Calculated properties

crystal, symmetry, case, theory, remark, result
"Ti-doped 4H-SiC (P6₃mc, 3.0×10²¹ cm⁻³, 6.25% of C sites substituted)", -, "dopants: neutral and periodic, site: quasi-cubic, neighbors: 4 Si, lattice: undoped r2SCAN, site symmetry: m, SOC: off", HSE06 on r2SCAN geometries, not checked against measurements; the structure may be peculiar to so small a cell; the conduction band edge is ill-defined, "E(lowest split CBM level, doped) − E_CBM(undoped) -1.463 eV; unfolded spectral weight of the lowest component of the split conduction band minimum 9 %; energy shift on doping of the second-lowest component of the split conduction band minimum -0.170 eV; spectral weight (split conduction band edge, 2nd-lowest level) 24 %; doping-induced shift of the third-lowest CBM sublevel -0.085 eV; spectral weight of the third-lowest component of the split conduction band edge 17 %"
α-cristobalite SiO2(101) with 4.9 OCH3 per nm², -, "surface C atom (bonded to 3 H, and to Cl of the adsorbate; 0.4 Å above the adsorbate-free surface's top heavy atom) beside reacted SiCl4 (split into Cl3Si (on O) and CH3Cl (with CH3 from the slab, with no bond to the surface)), coverage 0.61 per nm²", r2SCAN on r2SCAN+rVV10 geometries, other products may be lower, "ground-state partial charge on C from Bader analysis 0.09 e; Bader charge on C in the core-hole state, including the charge of the hole -0.87 e"
4H-silicon carbide, -, "Ti_Si–V_C center, 4H polytype, charge +2, on the C site with 4 Si at 1.88 to 1.90 Å and the Si site with 4 C at 1.88 to 1.89 Å, atom: C with 3 Si at 1.88 Å and 1 Ti at 2.00 Å, 2.0 Å from the defect", r2SCAN ΔSCF, such values missed their lab check, "C 1s XPS chemical shift vs. the equivalent site in the defect-free crystal 0.43 eV; C 1s core-level binding energy shift relative to the average over C sites in the perfect crystal 0.41 eV; initial-state component of the carbon 1s XPS chemical shift, referenced to the same crystallographic site in the defect-free host 0.69 eV; screening contribution to the C 1s binding-energy shift with respect to the corresponding site in the pristine crystal -0.26 eV"
diffusion of the pair of substitutional W and a vacancy on Al sites along the Σ5 (210)[001] symmetric tilt grain boundary in L12 Al3Sc, -, -, RPBE, not checked against measurements, "energy barrier to migration along [001] 1.37 eV; energy barrier to migration along [1-20] 1.96 eV; lowest activation energy for migration along the boundary minus that in the bulk -0.80 eV; migration barrier in the easiest direction minus the bulk's, plus the segregation energy -1.95 eV"
amorphous phase of In-Ga-Zn-O with 1:3:2 cation stoichiometry, -, "O atom (bonded to 2 Ga and 1 Zn; 2.75 Å from the defect) at an O vacancy holding one H (charge -1; as H on metal; the missing O was bonded to 2 Ga and 1 Zn; nearest metals Ga at 1.5 Å, Ga at 1.7 Å, Zn at 2.3 Å, Ga at 3.2 Å and Ga at 3.3 Å)", r²SCAN, "such values missed their lab check; a learned potential made the glass; metals trap two of the electrons, and in HSE06 such forms are almost never as stable as charge +1", oxygen-17 quadrupolar coupling C_Q -4.28 MHz; electric field gradient asymmetry parameter 0.80
β-Si3N4(0001) terminated with 6.0 NH2 and 6.0 NH groups per nm², -, "reaction N-H* + TiBr4 → N-TiBr3* + HBr (first ligand exchange), 1.50 nm² supercell", r2SCAN+rVV10, -, "shift in the cell's dipole toward the vacuum after the step and purge of any gaseous product, referenced to the pre-step surface -0.76 e Å"
GaAlAs2 (P-4m2) with C on 1.56% of the As sites (3.4×10²⁰ cm⁻³), -, "ordered alloy, periodic array of neutral dopants, at the undoped r2SCAN lattice, no spin-orbit coupling", r²SCAN, the same calculation in HSE06 missed its lab check, shift of the absorption edge to higher energy 0.101 eV; hole effective mass from the plasma frequency 0.476 mₑ; intraband plasma frequency 0.996 eV
PtAl2, Fm-3m, "Be migration by the vacancy mechanism, on Al's site, paired with a vacancy of Al", optB86b-vdW on r2SCAN geometries, not checked against measurements, solute–vacancy binding energy (positive = attractive) 0.01 eV
gaseous SbCl3(PMe3), -, name: trichloro(trimethylphosphine)antimony, binary-encounter-Bethe (BEB) theory on Hartree-Fock orbitals with an ωB97M-V threshold, not checked against measurements, energy of the electron-impact ionisation cross-section maximum 68 eV
amorphous In-Ga oxide (In:Ga = 2:1), -, "In atom (bonded to 5 O at 2.06 to 2.25 Å), defect-free, quenched sample 8", r²SCAN, "such values missed their lab check, which had only other elements; a learned potential made the glass", ¹¹⁵In quadrupolar coupling constant C_Q 216 MHz; electric field gradient asymmetry parameter 0.83
dicobalt hexacarbonyl tert-butylacetylene adsorbed on amorphous HfO2 with 6.7 F per nm², -, "molecular adsorbate, areal density 0.84 nm⁻²", r2SCAN+rVV10, "not checked against measurements; one small patch, and a learned potential made the glass; the surface is metastable, as it has a lower form", adsorption energy (negative if bound) -1.45 eV
TaN, P-6m2, "Sn on N's site, rich limits set by the pure elements or spontaneous vacancies, ignoring other compounds", RPBE on r2SCAN geometries, not checked against measurements; may not be converged with the cell's size, dissolution energy of Sn from bulk Sn (Ta-rich) 9.37 eV; dissolution energy of Sn from bulk Sn (N-rich) 11.26 eV
In–P oxidation by H2O2(aq) in InP modeled as the In(OH)2(H2O)-PH2 cluster, -, multistep oxidation in 1 M etchant with 4 extra explicit solvent waters, ωB97M-V/C-PCM//B3LYP-D4, "this method missed its lab check; the change with temperature is unreliable; B3LYP-D4 and ωB97M-V disagree, so the saddle may be misplaced; probably too high, as this functional overestimates saddles with a long O-O bond; the metal has fewer neighbors than in many solids, so may react far more easily than its film; the metal may hold too few waters; ωB97M-V's barriers on metals are below measured ones", "log10 k (Eyring, per bond, k in s⁻¹, 80 °C, 1 M etchant) -4.9"
amorphous indium gallium oxide with an atomic In:Ga ratio of 1:5, -, "O atom (bonded to 1 In and 2 Ga; 3.22 Å from the defect) at an O vacancy holding two H (charge +2; as one H on metal and a hydroxyl; the missing O was bonded to 1 In and 2 Ga; nearest metals Ga at 1.8 Å, Ga at 1.9 Å, In at 2.5 Å, Ga at 3.2 Å and Ga at 3.6 Å)", r²SCAN, such values missed their lab check; a learned potential made the glass, oxygen-17 quadrupolar coupling C_Q 4.98 MHz; electric field gradient asymmetry parameter 0.13
"bare Ge(100), with buckled dimers (p(2×2))", -, "band of the rock of CH3 bonded to C (mixed with the rock of CH3 bonded to N; C-C stretch of CH3 bonded to C; the highest in wavenumber of 3 such; 5 modes per cell) at the reacting site after the step Hf(NEtMe)4 → Hf(NEtMe)3* + NEtMe*, 1.3 nm² cell", rev-vdW-DF2, the product may have lower forms, intensity-weighted harmonic frequency ΣI_iω_i/ΣI_i 1037 cm-1
hexagonal Pd2Si (palladium silicide), "P-62m, no. 189", "Ta_Si, lowest-energy inequivalent site", optB86b-vdW on r2SCAN geometries, not checked against measurements, "defect formation energy of dissolved Ta, chemical potentials fixed by bulk Ta and bulk Si 1.73 eV"
amorphous indium zinc oxide with an atomic In:Zn ratio of 1:5, -, "O atom (bonded to 4 Zn at 1.93 to 2.04 Å), undefected host, quenched structure no. 3", r²SCAN, such values missed their lab check; a learned potential made the glass, oxygen-17 quadrupolar coupling C_Q 1.75 MHz; electric field gradient asymmetry parameter 0.16
aqueous reduction [Cu(C8H4O4)(H2O)5] + e⁻ → [Cu(C8H4O4)(H2O)2]⁻ + 3 H2O, -, "ligand, in any protonation state: phthalate", PBE0-D3(BJ)/SMD//B3LYP-D4 with no outer waters and a literature proton hydration energy, the same calculation in ωB97M-V/SMD missed its lab check; the method's mean absolute error on like measurements is 0.38 V, standard half-cell reduction potential versus SHE 0.16 V
step from cyclo[C(O)CCH2CH2CHCCH2CH2]* and O* (initial state) to cyclo[C(O)CCHCH2CHCCH2CH2]* and OH* (final state) on the Pt(111) facet, -, -, rev-vdW-DF2, -, "length of the breaking C-H bond in the transition state 1.39 Å; H–O distance in the transition state, forming bond 1.53 Å; absolute value of the transition-state imaginary frequency, frozen slab 1174 cm-1; net Bader charge of the adsorbate at the transition state -0.78 e; zero-point energy correction to the forward activation energy -0.16 eV"
N DB with two Si back bonds near the Si3N4/Al0.25Ga0.75N interfaces on the polar faces, -, depth 1.8 Å in a-Si3N4 from interface 2 with the N face (000-1) of Al0.25Ga0.75N, TASK, one site in one model; the same calculation in HSE06 missed its lab check, "trap energy ET − EV for the 0/-1 transition, with respect to the Al0.25Ga0.75N valence band 1.20 eV"
single Pt atom adsorbed at the B step edge (triangular microfacet) of Ir(111), -, -, r2SCAN+rVV10, this method missed its lab check on barriers; the program warned about an electronic state, "upper-terrace surface diffusion activation energy, hop mechanism 0.315 eV; hopping activation energy along the base of the step 0.910 eV; energy barrier for an adatom at the upper step edge to hop down to the lower terrace 0.451 eV; Ehrlich–Schwoebel barrier for hopping (step-descent saddle energy minus terrace saddle energy) -0.039 eV; activation energy for step descent via the exchange mechanism, starting at the upper edge 0.996 eV; Ehrlich-Schwoebel (ES) barrier, exchange mechanism, as descent saddle minus terrace saddle 0.506 eV"
HfZrO4 (HZO), "Pc, no. 7", "Ga_Hf–Ti_Hf center, polar orthorhombic phase, Hf and Zr in alternate (001) planes, charge -1, atom: Ti with 7 O at 1.80 to 2.46 Å, part of the defect", HSE06 ΔSCF on r2SCAN geometries, "such values missed their lab check, which had only other elements", ΔEB(Ti 2p) relative to Ti_Hf (q = 0) -0.42 eV
O vacancy capturing one H in amorphous In-Hf-O (In:Hf = 5:1), -, "EF at the conduction band edge, referenced to half the total energies of O2 and H2", DD-PBE0, a learned potential made the glass; not checked against measurements, "std. dev. of formation energy over sites, q = +1 0.37 eV"
"Si0.5Ge0.5(100) surface with OH on the Si atom and H on the Ge atom of every dimer, on alternating sides of the dimer row", -, "etch step (*Ge)2(*GeH)Si(OH) + HF(g) + H2O(g) → (*Ge)(*GeH)SiF(OH) + *GeH + H2O(g) (HF breaking the Si-Ge back bond, with H2O as the proton's relay), at the silicon atom that originally has one 1.66 Å Si-O bond and 2.39, 2.39 and 2.46 Å Si-Ge bonds, losing the 2.39 Å bond, 1.22 nm² per cell", HSE06-D3(BJ)//r2SCAN+rVV10, r2SCAN+rVV10 missed its lab check on barriers; a lower path may exist; one random arrangement of the alloy, barrier height ΔE‡ above the adsorbed pre-reaction complex 1.83 eV; ΔE‡ measured from the separated reactants 0.65 eV; reverse barrier from the adsorbed products 1.71 eV
cubic C (carbon), "Fd-3m, no. 227", "C on an interstitial site at the Frank sessile partial dislocation of interstitial type, Burgers vector 1/3⟨111⟩, line along ⟨110⟩, fault plane (111), core structure: 5/7 ring, with every atom fourfold, one defect per 10.1 Å of line", r²SCAN, not checked against measurements, "charge transition level ε(+1/0) at the dislocation core, relative to the bulk VBM 0.86 eV; charge transition level ε(0/-1) at the dislocation core, relative to the bulk VBM 2.92 eV; +1/0 charge-state transition energy in the bulk crystal, away from the dislocation, referenced to the bulk valence band edge 0.61 eV; 0/-1 charge-state transition energy in the bulk crystal, away from the dislocation, referenced to the bulk valence band edge 3.69 eV"
amorphous indium zinc oxide with an atomic In:Zn ratio of 1:2, -, "O atom (bonded to 5 Zn; 3.34 Å from the defect) at interstitial H (charge +1; as a hydroxyl; nearest metals Zn at 2.3 Å, Zn at 2.4 Å, In at 2.5 Å, Zn at 2.5 Å and Zn at 2.6 Å)", LAK on r2SCAN geometries, such values missed their lab check; a learned potential made the glass, oxygen-17 quadrupolar coupling C_Q 2.34 MHz
monoclinic zirconia, -, "Mg_Zr–Si_Zr center, charge -2, C1 symmetry, local vibrational mode: the 2nd highest of 3, mainly a stretch of O-Si", HSE06 at r2SCAN's lattice, "its lab check passed, but had no case like this; the structure may be metastable in r2SCAN", mode frequency (harmonic) 910 cm-1
"near-interface C dangling bond (Si3 backbonds) + SH, SiO2 on polar 4H-SiC", -, "d = 1.0 Å into 4H-SiC, interface 2: SiO2/C-face 4H-SiC(000-1)", HSE, "one site in one model; the site was built around H, so may be tight; a lower structure may be missing; its depth differs with its charge; not checked against measurements", Eb (positive if bound) relative to an isolated SH radical at fixed charge 0 0.96 eV; binding energy (positive if bound) relative to a free SH radical (Fermi level at mid-gap of 4H-SiC) 0.96 eV; binding energy (positive if bound) relative to a free SH radical (Fermi level at the CBM of 4H-SiC) -0.41 eV
perovskite CaTiO3 with 2 Na for Ca and 2 Nb for Ti in 8 formula units, -, "one quasi-random cell, stress-free, space group P1, pseudocubic axes a ≤ b ≤ c", PBEsol on r2SCAN+rVV10 geometries, this method missed its lab check, electronic contribution to the permittivity along a 6.04; high-frequency dielectric constant along b 5.99; high-frequency dielectric constant along c 5.81
hydroxylated (0001) slab of wurtzite ZnO (bridging OH: 5.6 nm⁻²), -, "surface Zn atom (bonded to 4 O; 1.3 Å below the adsorbate-free surface's top heavy atom) beside intact adsorbed HCOOH, θ = 0.92 nm⁻²", r2SCAN+rVV10, "the slab has an unscreened polarization field; at best metastable, as a reacted form is lower; a bond of the surface opens", minimum bond distance r_min(Zn–O) 1.96 Å; maximum Zn–O bond length 2.10 Å
single layer of In2O3 adopting an α-In2Se3-type lattice, -, "in a form with sixfold metals and the middle anion centred (AbCaB), on its own relaxed lattice", r2SCAN+rVV10, not checked against measurements; the polar form has no barrier to reversal, E − E_polar -398.21 meV per 5-atom cell
rutile germanium dioxide, "P42/mnm, no. 136", "Zn_Ge, charge 0, spin 1, about Cs symmetry, nucleus: O with 2 Ge at 1.87 to 1.91 Å and 1 Zn at 1.97 Å, 3.07 Å from the atom with the most spin", r2SCAN on HSE06 geometries, -, electric quadrupole interaction constant eQV_zz/h of O-17 8.09 MHz; local spin population from Voronoi analysis 0.247 electrons